Simulation summary

Within RPBE, Zr on Si's site paired with one Si vacancy in ZrSi2 (space group Cmcm) (remark: the same calculation in r2SCAN missed its lab check on diffusion in compounds; a lower path may exist) is found to have a migration barrier (along a) of 2.10 eV, an activation energy of diffusion, formation plus migration (along a, stoichiometric crystal at 300 °C) of 6.04 eV, a migration barrier (along b) of 2.36 eV and an activation energy of diffusion, formation plus migration (along b, stoichiometric crystal at 300 °C) of 6.30 eV.

Mg-Ti co-doped h-BN-like AlN (25% Mg, 25% Ti of cation sites), constrained to be planar (fully relaxed Al<sub>24</sub>Mg<sub>12</sub>Ti<sub>12</sub>N<sub>48</sub> supercell, one special quasi-random structure) was studied in r²SCAN+rVV10, where its volume per cation site equals 21.13 Å³ and its c/a ratio equals 1.235.

Within r²SCAN-D4//ωB97X-D3(BJ), the gas-phase dissociative ionization e⁻ + Zn(Me-amd) → Zn⁺ + Me-amd + 2 e⁻ (Me-amd: N,N'-dimethylacetamidinato) (remark: not checked against measurements) is found to have a thermochemical threshold energy at 0 K of 10.67 eV.

The reaction Ga(CH3)3(g) + H* → Ga(CH3)2* + CH4(g) (exchange with a surface group; the molecule's C atom bonds to the surface group's H atom, and the rest of the molecule stays on the surface) at a surface Al atom on H/AlN(0001) (three-quarters of the surface atoms H-terminated, A = 1.00 nm² per cell) was studied in HSE06-D3(BJ)//r²SCAN+rVV10 (remark: not checked against measurements; other bonds change too), where its activation barrier (from the start of the path) equals 3.02 eV and its transition-state energy (relative to the separated reactants) equals 0.93 eV.

gaseous P(iPr)Cl2 (name: dichloro(isopropyl)phosphine) was studied in B2GP-PLYP-D3(BJ)//ωB97X-D3(BJ) (remark: not checked against measurements), where its adiabatic ionization energy equals 8.70 eV, its adiabatic electron affinity equals 0.96 eV and its anion vertical detachment energy equals 3.07 eV.

The reaction O-H* + SnBr4 → O-SnBr3* + HBr (first ligand exchange) on hydroxylated β-Ga<sub>2</sub>O<sub>3</sub> substrate, (010) face, OH site density 5.8 nm^-2 (terminal) and 5.8 nm^-2 (bridging) (1.37 nm² slab cell) was studied in RPBE//r²SCAN+rVV10 (remark: r2SCAN+rVV10 missed its lab check on barriers; a higher saddle may lie on the way; a lower path may exist), where its activation barrier (from the adsorbed state) equals 1.56 eV, its transition-state energy (relative to the separated reactants) equals 1.66 eV, its reverse barrier (from an intermediate) equals 0.57 eV and its overall barrier (largest rise from any state to a later one, desorption included) equals 1.66 eV.

Within r²SCAN+rVV10, one aluminum atom on an unsupported, defect-free hexagonal bilayer of SiO<sub>2</sub> (where the adatom comes to rest) is found to have a Bader charge of Al of 0.07 e, a Hirshfeld moment of Al of 0.87 μB, a net spin moment of 1 μB, a shortest Al-O distance of 3.20 Å and a shortest Al-Si distance of 3.80 Å.

Within PBE0-D3(BJ) on r²SCAN+rVV10 geometries, the reaction P=O + H2O → P(OH)-OH of one molecule with one P=O bond in amorphous Si<sub>28</sub>B<sub>6</sub>P<sub>4</sub>O<sub>75</sub> (BPSG, 3 B : 2 P : 14 Si) (single site picked for low TS energy, d(P=O) = 1.46 Å, attacked P coordination 4 O, double-bond O coordination 1 P) (remark: the glass is a bond-switching model) is found to have a calculated gap of the cell at Γ (before the molecule comes) of 7.63 eV, a calculated gap of the cell at Γ (with the molecule beside it, before it reacts) of 7.73 eV and a calculated gap of the cell at Γ (in the product) of 7.54 eV.